Compound & Case & Functional & Remark & Initial-state chemical shift of the Ga 1s binding energy from its mean in the defect-free film [eV] & Initial-state contribution to the Ga 1s binding energy shift, referenced to the same atom with no defect present [eV] \\
\hline
amorphous form of InGaZnO$_{4}$ & Ga atom (bonded to 4 O; 3.41 Å from the defect) at an O vacancy holding two H (charge 0; as two H on metals; the missing O was bonded to 2 Ga and 1 Zn; nearest metals Ga at 1.7 Å, Ga at 1.9 Å, Zn at 2.0 Å, Zn at 3.8 Å and In at 3.9 Å) & r²SCAN & not checked against measurements; a learned potential made the glass; with the core hole its sign may differ & -0.10 & 0.02 \\